Simulation summary

[DFT (r2SCAN)] Ca4S3Se (#123): static dielectric constant = 11
[rVV10] In2CdF4 (I4/mmm), +2.4% biaxial strain in the (001) plane (remark: without LO-TO splitting): highest zone-center phonon frequency = 341 cm-1
[Stillinger-Weber (force field)] Hg3SSe2 (#119): volume = 27 Å³/atom
[PET-OMat-S+D3(BJ) (machine-learned potential)] α-Bi2SeO5, +0.8% biaxial strain in the (100) plane: energy relative to the unstrained cell = 0.711 meV/atom, mean in-plane stress, positive in tension = 0.881 GPa
[DFT (LDA)] Ba2AgAuO4 (#12) (remark: doubtful: the cell and its end members may not have kept one structure): energy of mixing from BaAuO2 and BaAgO2 in the C2/m structure = 54.14 meV/atom
[DFT (PBEsol)] Li2Ga2SSe3 (C2): bulk modulus = 40 GPa
[DFT (r2SCAN)] Ti6Al2N (#225): computed band gap = 0.0 eV
[DFT (PBEsol)] AgAuCuVTe4 (#16) (remark: doubtful): mean electron effective mass = 1.29 m_e